Calculated properties

* gas-phase reaction Ir(MeCp)(chd) + H2O → Ir(OH)(chd) + MeCpH, chd: 1,3-cyclohexadiene: transition-state theory on r²SCAN-D4//PBE0-D3(BJ) (remark: not checked against measurements; the saddle lies below the separated products; the barrier from the reactants' complex may be much higher) log10 k_eff (s⁻¹) per molecule at 100 Pa co-reactant pressure and 200 °C -11.6, log10 k_eff (s⁻¹) per molecule at 100 Pa co-reactant pressure and 300 °C -9.2, log10 k_eff (s⁻¹) per molecule at 100 Pa co-reactant pressure and 400 °C -7.5
* pristine Mo(110), intact adsorbed 3-hexyne, surface coverage 0.89 nm⁻²: r²SCAN on r²SCAN+rVV10 geometries adsorbate-modified work function 3.86 eV